Compound	Symmetry	Case	Theory	Result
Hf5Os4Co	No. 123	-	DFT-PBEsol	average DOS within approximately ±0.2 eV of the Fermi level 0.386 states/eV per atom
Pt4Cu3	No. 146	-1.5% uniaxial strain along [1-100]	DFT-PBEsol	average DOS within approximately ±0.2 eV of the Fermi level 0.805 states/eV per atom; E(ε) − E(0) 2.231 meV atom⁻¹; σ (uniaxial, tension positive) -3.187 GPa